First-principles data

r²SCAN+rVV10 run on CdSnI6 in R3, (01-15) surface (remark: may be polar) finished: E_surf = 0.24 J/m²
DFT (r2SCAN) run on Li8NiPd3Si4 in P-43m, no. 215 finished: incompressibility = 90 GPa
optB86b-vdW run on GeS2 in P42/nmc, no. 137 finished: theoretical density = 3.33 g/cm3, energy above the convex hull of competing phases = 22 meV/atom [experiment: GeS2 (orthorhombic, Fdd2): density = 2.94 g/cm³ (287 K)]
r²SCAN+rVV10 run on CdIn2SnP4 in P-42m finished: heat of formation = -0.24 eV atom⁻¹
DFT (r2SCAN) run on CuGeSiBAs4 in I-4, no. 82 finished: incompressibility = 90 GPa
r²SCAN, from the optical spectrum run on TiW3Re2 in P-3m1, no. 164 finished: intraband plasma frequency = 5.17 eV
r²SCAN+rVV10 run on Dy9S8F11 in P63/mmc, (0001) surface finished: E_surf = 1.08 J/m²
DFT (r2SCAN) run on CaGa2O4 in P2/m, no. 10 finished: net magnetic moment μ = 0.00 Bohr magnetons per atom
r²SCAN, for the best-conducting or the mean polarisation run on ordered Mg0.5Zn0.5Sc3Ti4N8 in P222, no. 16 finished: lowest plasmon energy ħω_p (highest-conductivity or averaged polarization) = 1.70 eV
G0W0 from r²SCAN run on Li2CdPO3N in Pmn21, no. 31 finished: G0W0 onset of fast impact ionisation for electrons = 10.9 eV, calculated G₀W₀ bandgap Eg entering the impact ionisation rates = 4.43 eV, G_0W_0 lifetime τe at E − E_CBM = 15 eV = 2.61 fs
r²SCAN+U run on Zn5Ni2O9 in I41/acd finished: heat of formation = -1.28 eV atom⁻¹
DFT (r2SCAN) run on Cu3Ag3Sn2 in P-6m2, no. 187 finished: average volume per atom = 16.6 Å³/atom
r²SCAN+rVV10 run on Sc3S4 in Cmmm, no. 65 finished: calculated E_gap = 0.00 eV
r²SCAN, with independent particles run on Ca9Sn3N2 in P-3m1, no. 164 finished: thin-film extinction coefficient (k) at λ = 365 nm = 1.96, refractive index n of the film at 365 nm = 2.55
HSEsol run on La2BeO4 in P21/c, no. 14 finished: calculated minimum vertical gap between the valence and conduction bands = 5.53 eV, theoretical density = 6.75 g/cm3, energy above the convex hull of competing phases = 14 meV/atom
DFT (r2SCAN) run on CsTa2RuTe3 in P21/m, no. 11 finished: transport spin polarization (negative if minority spins dominate) = 0.00 %, minimum plasma frequency over all directions = 0.21 eV, largest principal component of the r2SCAN plasma frequency tensor = 2.46 eV, bulk resistivity times mean free path, ρ0λ = 84.6 10⁻¹⁶ Ω m², ρλ figure of merit along the optimum axis = 29.5 10⁻¹⁶ Ω m², r.m.s. velocity on the Fermi surface = 3.24 10⁵ m/s
HSE06+D3 run on GaAsHI in P3m1, no. 156 finished: calculated E_gap = 1.21 eV
DFT (r2SCAN) run on half-Heusler TiNiGe in F-43m finished: theoretical density = 6.67 g/cm3 [experiment: TiNiGe (NiTiSi type, Pnma): density = 7.11 g/cm³ (293 K, X-ray density, X-ray diffraction)]
Boltzmann equation in PET-MAD, on a structure that the potential relaxed and DFT didn't run on CsSrBO3 in P213, no. 198, temperature: 300 finished: mean relative phonon linewidth at 300 K (BTE, machine-learning potential) = 16.54 %
DFT (r2SCAN) run on Sr2YN2 in Pmmn, no. 59 finished: average volume per atom = 22.8 Å³/atom
DFT (r2SCAN) run on LuTe2 in C2/m, no. 12, temperature: 300 finished: κL along c at 300 K (r2SCAN-BTE) = 4.43 W m⁻¹ K⁻¹
hybrid DFT (HSE06) run on Re6IrB3 in P63mc, no. 186 finished: calculated E_gap = 0.00 eV
phonons at Γ and the response to a field (r²SCAN+rVV10) run on Ba3MgTe2S3 in P63/m, temperature: 600, bands: hse06, carriers: electrons, doping: 19 finished: relative permittivity εr (static, AMSET input) = 13.7, effective polar optical phonon energy = 24 meV
r²SCAN+U+rVV10 run on V2OF9 in Cm, no. 8 finished: net magnetic moment μ = 0.00 Bohr magnetons per atom
DFT (r2SCAN) run on V6W3Zn in P4/mmm, no. 123 finished: average volume per atom = 14.2 Å³/atom
r²SCAN0 run on Na14Ho13F53 in P1, no. 1 (remark: 4f levels left out) finished: calculated E_gap = 10.05 eV
r²SCAN+rVV10 run on CsBiSb in C2/m, no. 12 finished: G = 7 GPa, Young's modulus = 18 GPa
DFT (r2SCAN) run on Ba2YBiO6 in R-3, no. 148 finished: net magnetic moment μ = 0.00 Bohr magnetons per atom
DFT (r2SCAN) run on LiYMg8 in P3m1, no. 156 finished: incompressibility = 34 GPa
DFT (r2SCAN) run on Ba2BiHfO6 in Fm-3m, no. 225 finished: G = 80 GPa, Young's modulus = 201 GPa
DFT (r2SCAN) run on KNaCaCuO2 in I-4m2, no. 119 finished: theoretical density = 3.24 g/cm3, energy above the convex hull of competing phases = 342 meV/atom, cohesive energy per atom = 3.63 eV atom⁻¹, electronic DOS g(EF) = 0.30 per eV per atom
r²SCAN+rVV10 run on MgAs2Te2Se2 in R-3m, no. 166 finished: net magnetic moment μ = 0.00 Bohr magnetons per atom